Computed values

Calculations on a slab model of the orthorhombic Pca21 HfO2 (100) surface (free-standing, 6 cation layers) (polar axis c, 1×2 cell, bare, doped with 2 Lu for Hf and 1 O vacancy per 51 Å² cell, dopants in the outermost cation layer) with r²SCAN on r²SCAN+rVV10 geometries (remark: not checked against measurements; the doped film is only metastable) yield a Lu dopant solution energy vs. bixbyite Lu2O3 taken in and monoclinic HfO2 expelled of 0.229 eV per Lu and a change in vacuum-level offset upon doping (face nearer the dopants minus far face) of -0.71 eV. Calculations on a slab model of the tetragonal Hf0.5Zr0.5O2 (101) surface (P42/nmc, free-standing, 6 cation layers) (indexed on a 3.6 × 3.6 × 5.2 Å cell, Hf and Zr in alternate planes, bare, doped with 2 Lu for Hf and 1 O vacancy per 45 Å² cell, dopants in the second cation layer) with LDA on r²SCAN+rVV10 geometries (remark: not checked against measurements) yield a Lu dopant solution energy vs. bixbyite Lu2O3 taken in and monoclinic HfO2 expelled of -0.599 eV per Lu and a change in vacuum-level offset upon doping (face nearer the dopants minus far face) of -0.95 eV.